Calculated properties

* cubic Co4HfMg [F-43m, cubic]: r²SCAN Hf 5d orbital occupancy per atom 3.4, EF-referenced center of mass of the occupied Hf 5d partial DOS -2.70 eV, Co 3d orbital occupancy per atom 7.8, EF-referenced center of mass of the occupied Co 3d partial DOS -2.65 eV
* triclinic C15H9NO3 [P-1, triclinic]: r2SCAN+rVV10 N 2p orbital occupancy per atom 3.0, nitrogen 2p band centre (filled states only, valence band top at zero) -6.41 eV
* hexagonal Ca3CuGe2In3 [P-62m, hexagonal]: r²SCAN Cu 3d orbital occupancy per atom 9.7, EF-referenced center of mass of the occupied Cu 3d partial DOS -3.14 eV, In 5s orbital occupancy per atom 1.3, EF-referenced center of mass of the occupied In 5s partial DOS -5.70 eV, In 5p orbital occupancy per atom 2.5, EF-referenced center of mass of the occupied In 5p partial DOS -2.96 eV
* monoclinic Ag2Ca4Pd3 [C2/m, monoclinic]: r²SCAN Pd 4d orbital occupancy per atom 9.7, EF-referenced center of mass of the occupied Pd 4d partial DOS -2.70 eV, Ag 4d orbital occupancy per atom 9.9, EF-referenced center of mass of the occupied Ag 4d partial DOS -5.00 eV
* monoclinic AcK2O12Pu3 [C2/m, monoclinic]: r2SCAN+U Pu 6d orbital occupancy per atom 1.5, plutonium 6d band centre (filled states only, valence band top at zero) -3.90 eV, Pu 5f orbital occupancy per atom 4.7, plutonium 5f band centre (filled states only, valence band top at zero) -2.34 eV, O 2p orbital occupancy per atom 4.5, oxygen 2p band centre (filled states only, valence band top at zero) -2.83 eV
* tetragonal CLa2MnZn [P4/mmm, tetragonal]: r²SCAN La 5d orbital occupancy per atom 2.4, EF-referenced center of mass of the occupied La 5d partial DOS -1.80 eV, La 4f orbital occupancy per atom 0.2, EF-referenced center of mass of the occupied La 4f partial DOS -1.43 eV, Mn 3d orbital occupancy per atom 5.5, EF-referenced center of mass of the occupied Mn 3d partial DOS -2.68 eV
* monoclinic MnCmOTe2 [C2/m, monoclinic]: r²SCAN Mn 3d orbital occupancy per atom 5.4, EF-referenced center of mass of the occupied Mn 3d partial DOS -3.37 eV, Cm 6d orbital occupancy per atom 1.6, Cm 6d band centre vs. EF (occupied states) -4.30 eV, Cm 5f orbital occupancy per atom 7.1, Cm 5f band centre vs. EF (occupied states) -3.14 eV
* rhombohedral AgCo3F12Tl2 [R-3m, rhombohedral]: r2SCAN+U Co 3d orbital occupancy per atom 6.6, cobalt 3d band centre (filled states only, valence band top at zero) -5.54 eV, F 2p orbital occupancy per atom 5.7, fluorine 2p band centre (filled states only, valence band top at zero) -3.63 eV
* monoclinic C2H7B7ClIP2 [P21/c, monoclinic]: r2SCAN+rVV10 C 2p orbital occupancy per atom 3.3, H 1s orbital occupancy per atom 0.8, hydrogen 1s band centre (filled states only, valence band top at zero) -4.57 eV, B 2p orbital occupancy per atom 2.3, P 3p orbital occupancy per atom 2.9, I 5p orbital occupancy per atom 5.1
* tetragonal CaGe2N4Sr [I-4, tetragonal]: r²SCAN Ge 4s orbital occupancy per atom 1.0, germanium 4s band centre (filled states only, valence band top at zero) -10.35 eV, Ge 4p orbital occupancy per atom 1.3, germanium 4p band centre (filled states only, valence band top at zero) -3.81 eV, N 2p orbital occupancy per atom 4.5, nitrogen 2p band centre (filled states only, valence band top at zero) -2.14 eV
* triclinic C18H17FN2O [P-1, triclinic]: r2SCAN+rVV10 N 2p orbital occupancy per atom 3.4, nitrogen 2p band centre (filled states only, valence band top at zero) -4.93 eV, F 2p orbital occupancy per atom 5.2, fluorine 2p band centre (filled states only, valence band top at zero) -6.79 eV
* Pd6Ag2Au [Fmmm]: r²SCAN Pd 4d orbital occupancy per atom 9.4, EF-referenced center of mass of the occupied Pd 4d partial DOS -2.15 eV, Ag 4d orbital occupancy per atom 9.8, EF-referenced center of mass of the occupied Ag 4d partial DOS -4.17 eV, Au 5d orbital occupancy per atom 9.7, EF-referenced center of mass of the occupied Au 5d partial DOS -3.97 eV